According to r2SCAN ΔSCF on r2SCAN+rVV10 geometries, a surface W atom (bonded to 10 W, and to 2 Si of the adsorbate; level with the adsorbate-free surface's top heavy atom) beside reacted Si2Cl6 (split into ClSi (on W), Cl2Si (on W) and 3 × Cl (on W)) on bare W(110) slab (coverage 0.88 per nm²) (remark: its lab check passed, but had no case like this; other products may be lower) has an EB(W 4f7/2) (EF = 0, calibrated to one experimental line) of 30.95 eV, a tungsten 4f7/2 core-electron binding energy shift (ΔCEBE) from the same level in the substrate of -0.44 eV, an initial-state component of the W 4f7/2 binding energy shift with respect to the substrate line of -0.44 eV and a core-hole screening contribution to the W 4f7/2 BE shift relative to the substrate signal of 0.00 eV.